Calculated properties

RhCuCsF6 (space group Imma) by r²SCAN -> VB1–VB2 splitting in the spin channel of the VBM 0.32 eV
Ti2C (space group R-3m) by r²SCAN -> average Bader volume per Ti atom 12.8 Å^3, average Bader volume per C atom 14.0 Å^3
Zn2AuZr (space group Cmcm) by r²SCAN -> free-carrier plasma frequency 3.92 eV, r.m.s. Fermi speed 4.63 ×10⁵ m/s, bulk resistivity × electron mean free path 16.1 ×10⁻¹⁶ Ω m², plasma frequency along the direction where it is lowest 3.29 eV, largest principal value of ω_p 4.45 eV, resistivity–mean free path product along the best axis 13.3 ×10⁻¹⁶ Ω m²
In3SI7 (space group P3m1) by r2SCAN+rVV10 -> calculated E_g^dir 1.56 eV, calculated band gap in the presence of spin-orbit coupling 1.28 eV